h-BN, H–H complex (H_{i}–H_{i}), at the measured lattice, charge -1, spin 1/2, about C2h symmetry, nucleus: H with 1 H at 0.97 Å and 1 B at 1.41 Å, part of the defect and with the most spin, mean of 2 alike by r²SCAN on HSE06 geometries (remark: this charge is never the stable one) → isotropic ¹H hyperfine coupling a 305 MHz, axial ¹H hyperfine coupling b (A∥ = a + 2b) 20.5 MHz, net spin on the atom (in its Voronoi cell) 0.201 electrons